First-principles data

NiSi2, large 1-ML-high island on the (111)-oriented surface, fluorite-type, no reconstruction, T = 0 K Wulff shape from three step types: A (close-packed, square microfacet), B (close-packed, triangular microfacet), open along [11-2] by GGA-PBEsol (remark: the same calculation in r2SCAN+rVV10 missed its lab check; not converged with the slab's thickness or the k-mesh) → island width ratio w_max/w_min 1.15, relative contribution of A-type edges to the island's boundary length 0.0 %, fraction of the island perimeter occupied by B steps 98 %, proportion of the island's total edge length formed by [11-2]-oriented open steps 2 %